[ωB97X-D3(BJ)] the gas-phase oxidative addition Pt(PF3)3 + H2 → PtH2(PF3)3 (remark: the path may end in a higher isomer of the product): reaction entropy at 298 K and 1 bar = -123.4 J/(mol K), zero-point contribution to the reaction enthalpy = 15.9 kJ/mol
[ωB97X-D3(BJ)] reaction of AlF3 with SiH2Cl2 to form Al(SiHCl2)F2 and HF in the gas phase: reaction entropy at 298 K and 1 bar = 1.5 J/(mol K), zero-point contribution to the reaction enthalpy = -2.1 kJ/mol
[ωB97X-D3(BJ)] gas-phase metathesis [Co(acac)2] + AlH3 → [CoH(acac)] + AlH2(acac), acac: acetylacetonate: reaction entropy at 298 K and 1 bar = 34.7 J/(mol K), zero-point contribution to the reaction enthalpy = 5.6 kJ/mol
[ωB97X-D3(BJ)] bimolecular gas-phase insertion step SiH2 + SiHCl3 → SiH3SiCl3: reaction entropy at 298 K and 1 bar = -149.5 J/(mol K), zero-point contribution to the reaction enthalpy = 12.8 kJ/mol
[ωB97X-D3(BJ)] gas-phase reaction Hf(CH3O)(MeCp)2(CH3) + Si(OH)(NH2)3 → Hf(OSi(NH2)3)(CH3O)(MeCp)2 + CH4, second reactant: a molecular model of a silanol on nitride; surface modeled: silicon nitride: reaction entropy at 298 K and 1 bar = -55.9 J/(mol K), zero-point contribution to the reaction enthalpy = -0.4 kJ/mol
[ωB97X-D3(BJ)] gas-phase ligand exchange via proton transfer MoCl5 + (CH3)3CNH2 → Mo((CH3)3CNH)Cl4 + HCl: reaction entropy at 298 K and 1 bar = -35.0 J/(mol K), zero-point contribution to the reaction enthalpy = -11.4 kJ/mol
[ωB97X-D3(BJ)] the gas-phase ligand exchange SiH2Cl2 + SiH2I2 → SiHCl2I + SiH3I: reaction entropy at 298 K and 1 bar = 1.9 J/(mol K), zero-point contribution to the reaction enthalpy = -1.8 kJ/mol
[ωB97X-D3(BJ)] gas-phase ligand exchange between Ti(CH3)Cl3 and AlH3 to form TiH(CH3)Cl2 and AlH2Cl: reaction entropy at 298 K and 1 bar = 31.2 J/(mol K), zero-point contribution to the reaction enthalpy = 0.1 kJ/mol
[ωB97X-D3(BJ)] addition reaction MoO2F2 + BCl3 → MoO(BCl2O)ClF2 in the gas phase: reaction entropy at 298 K and 1 bar = -166.5 J/(mol K), zero-point contribution to the reaction enthalpy = 6.0 kJ/mol
[ωB97X-D3(BJ)] the gas-phase ligand exchange InCl3 + SiH2Cl2 → InHCl2 + SiHCl3: reaction entropy at 298 K and 1 bar = 3.1 J/(mol K), zero-point contribution to the reaction enthalpy = -3.6 kJ/mol
[ωB97X-D3(BJ)] gas-phase abstraction Ru(C2H5)Cp(CO)2 + H → Ru(C2H4)Cp(CO)2 + H2: reaction entropy at 298 K and 1 bar = 28.7 J/(mol K), zero-point contribution to the reaction enthalpy = -12.6 kJ/mol
[ωB97X-D3(BJ)] the gas-phase protolysis NbI5 + HCOOH → Nb(HCOO)I4 + HI: reaction entropy at 298 K and 1 bar = -20.2 J/(mol K), zero-point contribution to the reaction enthalpy = -12.5 kJ/mol
[ωB97X-D3(BJ)] gas-phase protolysis Rh(EtCp)(CO)2 + HI → RhI(CO)2 + EtCpH, EtCpH: 1-ethylcyclopentadiene: reaction entropy at 298 K and 1 bar = 43.5 J/(mol K), zero-point contribution to the reaction enthalpy = 10.0 kJ/mol
[ωB97X-D3(BJ)] gas-phase ligand exchange between MoOCl4 and Al(C2H5)3 to form MoO(C2H5)Cl3 and Al(C2H5)2Cl: reaction entropy at 298 K and 1 bar = 5.4 J/(mol K), zero-point contribution to the reaction enthalpy = 5.5 kJ/mol
[ωB97X-D3(BJ)] abstraction ReCl5(g) + H(g) → ReCl4(g) + HCl(g): reaction entropy at 298 K and 1 bar = 56.5 J/(mol K), zero-point contribution to the reaction enthalpy = 12.3 kJ/mol
[ωB97X-D3(BJ)] the gas-phase reaction CoCp(CO) + SiH(OSiH3)3 → CoH(Si(OSiH3)3)Cp(CO), second reactant: a molecular model of a hydride; surface modeled: silica (remark: the bond is only partly broken in the product): reaction entropy at 298 K and 1 bar = -215.3 J/(mol K), zero-point contribution to the reaction enthalpy = 8.6 kJ/mol
[ωB97X-D3(BJ)] formation of Nb(N(CH3)2)Cl4 and SiH3Cl from NbCl5 and SiH3N(CH3)2 by gas-phase ligand exchange: reaction entropy at 298 K and 1 bar = 1.0 J/(mol K), zero-point contribution to the reaction enthalpy = -0.6 kJ/mol
[ωB97X-D3(BJ)] gas-phase reaction Ru(C2H5)Cp(CO) + SiH3OH → RuH(OSiH3)(C2H5)Cp(CO), second reactant: a molecular model of a lone silanol, in its smallest model; surface modeled: silica (remark: a species has a lower, rearranged form): reaction entropy at 298 K and 1 bar = -176.6 J/(mol K), zero-point contribution to the reaction enthalpy = 5.8 kJ/mol
[ωB97X-D3(BJ)] gas-phase reaction RuO4 + Si(NH2)3 → RuO3 + Si(O)(NH2)3, second reactant: a molecular model of a K centre, which is a threefold Si with an unpaired electron; surface modeled: silicon nitride (remark: the pair has a much lower bound form, so the molecule may stay on the site instead): reaction entropy at 298 K and 1 bar = 21.0 J/(mol K), zero-point contribution to the reaction enthalpy = -2.7 kJ/mol
[ωB97X-D3(BJ)] gas-phase ligand exchange between MoO2F2 and AlH(CH3)2 to form MoH(O)2F and Al(CH3)2F: reaction entropy at 298 K and 1 bar = 10.4 J/(mol K), zero-point contribution to the reaction enthalpy = 2.4 kJ/mol
[ωB97X-D3(BJ)] gas-phase reaction HfI4 + Si(NH2)(OSiH3)3 → Hf(NHSi(OSiH3)3)I3 + HI, second reactant: a molecular model of an amino group on oxide; surface modeled: silicon oxynitride (remark: the pair has a much lower bound form, so the molecule may stay on the site instead; the new group bends back onto the metal, which a surface may not allow): reaction entropy at 298 K and 1 bar = -55.4 J/(mol K), zero-point contribution to the reaction enthalpy = -11.1 kJ/mol
[ωB97X-D3(BJ)] the gas-phase reaction MoOF4 + Si(NH2)(OSiH3)3 → Mo(NHSi(OSiH3)3)(OH)F4, second reactant: a molecular model of an amino group on oxide; surface modeled: silicon oxynitride: reaction entropy at 298 K and 1 bar = -201.5 J/(mol K), zero-point contribution to the reaction enthalpy = 5.5 kJ/mol
[ωB97X-D3(BJ)] gas-phase ligand exchange between SiF4 and Al(CH3)2Cl to form SiClF3 and Al(CH3)2F: reaction entropy at 298 K and 1 bar = 15.0 J/(mol K), zero-point contribution to the reaction enthalpy = -1.4 kJ/mol
[ωB97X-D3(BJ)] gas-phase reaction RuO4 + Si(OH)(NH2)3 → RuO3(OSi(NH2)3)(OH), second reactant: a molecular model of a silanol on nitride; surface modeled: silicon nitride (remark: a species has a lower, rearranged form): reaction entropy at 298 K and 1 bar = -167.2 J/(mol K), zero-point contribution to the reaction enthalpy = 7.2 kJ/mol
[ωB97X-D3(BJ)] protonolysis reaction Si(CH3)4(g) + HCOOH(g) → Si(CH3)3(OCHO)(g) + CH4(g): reaction entropy at 298 K and 1 bar = -7.6 J/(mol K), zero-point contribution to the reaction enthalpy = -3.0 kJ/mol
[ωB97X-D3(BJ)] reaction of Hf(CH3O)4 with Si2H6 to form Hf(CH3O)3(SiH3) and SiH3OCH3 in the gas phase: reaction entropy at 298 K and 1 bar = 23.5 J/(mol K), zero-point contribution to the reaction enthalpy = 3.4 kJ/mol
[ωB97X-D3(BJ)] TaCl5 + CH3 → TaCl4 + CH3Cl (abstraction, gas phase): reaction entropy at 298 K and 1 bar = 23.3 J/(mol K), zero-point contribution to the reaction enthalpy = 17.2 kJ/mol
[ωB97X-D3(BJ)] gas-phase ligand exchange between SiCl4 and Al(C2H5)3 to form SiCl3CH2CH3 and Al(C2H5)2Cl: reaction entropy at 298 K and 1 bar = 16.8 J/(mol K), zero-point contribution to the reaction enthalpy = 5.1 kJ/mol
[ωB97X-D3(BJ)] addition reaction MoO2Br2 + NH3 → MoO(NH2)(OH)Br2 in the gas phase: reaction entropy at 298 K and 1 bar = -142.3 J/(mol K), zero-point contribution to the reaction enthalpy = 6.2 kJ/mol
[ωB97X-D3(BJ)] gas-phase reaction Ru(chd)(CO)2 + SiH3NHSiH3 → RuH(N(SiH3)2)(chd)(CO)2, second reactant: a molecular model of an imide bridge; surface modeled: silicon nitride; chd: 1,3-cyclohexadiene (remark: the new group bends back onto the metal, which a surface may not allow; a species has a lower, rearranged form): reaction entropy at 298 K and 1 bar = -197.2 J/(mol K), zero-point contribution to the reaction enthalpy = 0.2 kJ/mol
[ωB97X-D3(BJ)] the gas-phase silylation HfCl4 + SiHCl3 → Hf(SiCl3)Cl3 + HCl: reaction entropy at 298 K and 1 bar = -2.3 J/(mol K), zero-point contribution to the reaction enthalpy = -7.3 kJ/mol
[ωB97X-D3(BJ)] gas-phase reaction CH3CH2SH + cyclo[CH2SiH2CH2SiH2] → CH3CH2SSiH2CH2SiH2CH3, second reactant: a molecular model of a carbosilane ring of two Si; surface modeled: a low-k organosilicate: reaction entropy at 298 K and 1 bar = -155.1 J/(mol K), zero-point contribution to the reaction enthalpy = 12.9 kJ/mol